Calculated properties

At the PBE level, the (010) surface of Ga2Al3P4As (Cm) (7.8 Å film) shows a conduction band minimum below the vacuum level of 4.28 eV.

At the optB88-vdW level, a (0 1 0)-oriented surface of orthorhombic HfO2 (hafnium(IV) oxide) (P21212) (7.7 Å slab) shows a conduction band minimum below the vacuum level of 1.63 eV. When HfO2 (phase not stated) is measured, the electron affinity is 2.7 eV.

At the PBEsol level, cadmium incorporated on the aluminum sublattice (CdAl) (next to 1 Al and 3 S) in a sheet of ordered AlSe0.5S0.5 (dopant: Cd, 7.14%) (remark: doubtful) shows a conduction band minimum below the vacuum level of 5.65 eV.

At the optB88-vdW level, a (0001)-oriented surface of β-trisilicon tetranitride (P63/m) (4.4 Å slab) shows a conduction band minimum below the vacuum level of 4.75 eV. Measurements on Si3N4 (amorphous) find an electron affinity of 2.1 eV.

At the PBE0@PBE level, a sheet of In2Te5 (Cmc21) (2 layers) shows a conduction band minimum below the vacuum level of 3.52 eV.

According to PBE, the (110) surface of zinc-blende CuCl (F-43m) (5.8 Å film) (remark: doubtful: the cells may differ in a second way, such as a distortion that only some of them made, so their differences needn't come from the stated change) has a conduction band minimum below the vacuum level of 3.83 eV.

According to RPBE, a (0001)-oriented surface of 2H-germanium (H-terminated 10.0 Å slab) has a conduction band minimum below the vacuum level of 3.75 eV.

According to LDA, the (11-20) surface of Hg4ZnTe5 (R3m) (9.1 Å film) has a conduction band minimum below the vacuum level of 4.24 eV.

According to PBE, a film with its surfaces parallel to the (10-10) planes of GeTe (germanium(II) telluride) (around 7 Å in thickness) has a conduction band minimum below the vacuum level of 4.12 eV.

At the HSE06@PBE level, a (1 0 0)-oriented surface of α-anhydrous cadmium sulfate (Pmn21) (6.5 Å slab) shows a conduction band minimum below the vacuum level of 4.08 eV.

According to LDA, a (0001)-oriented surface of hexagonal trisodium bismuthide (P63/mmc) (14.4 Å slab) has a conduction band minimum below the vacuum level of 2.90 eV.

At the PBEsol level, a (1 1 0)-oriented surface of tetragonal N2 Sc1 Y1 (P4/mmm) (9.4 Å slab) shows a conduction band minimum below the vacuum level of 3.17 eV.

According to PBEsol, a sheet of SnGeSb4Te2Se6 has a conduction band minimum below the vacuum level of 4.84 eV.

At the HSEsol level, a (1 0 1)-oriented surface of tetragonal Bi1 Br1 O4 Sc2 (P4/mmm) (10.8 Å slab) shows a conduction band minimum below the vacuum level of 2.54 eV.

According to LDA, a sheet of ZrSnS4 (P2/m) (3 layers) has a conduction band minimum below the vacuum level of 6.65 eV.

At the PBEsol+U level, a (0001)-oriented surface of ilmenite nickel titanium trioxide (R-3) (4.6 Å slab) shows a conduction band minimum below the vacuum level of 1.62 eV.